Simulation summary

rev-vdW-DF2 gives TaSeS in P3m1, no. 156 (superlattice, 3/3 stacking) a density of electronic states g(E) within roughly 0.4 eV on either side of the Fermi level of 0.655 states/eV per atom.